Calculated properties

1. ZnAlSbTe in R3m, rhombohedral: DFT (r2SCAN) net moment 0.00 μB per atom
2. In2TeO5 in Pnma, orthorhombic: DFT (r2SCAN) net moment 0.00 μB per atom
3. Mn2FeCo3Si2 in Pn-3m, cubic: DFT (r2SCAN) largest atomic moment 2.91 μB, magnetisation 1.21 T, size of the spin polarisation at Fermi level 100 %, lead of parallel spins over the best other order 80 meV per magnetic atom
4. MoPt2 in Immm, orthorhombic: DFT (r2SCAN) energy of formation -0.39 eV per atom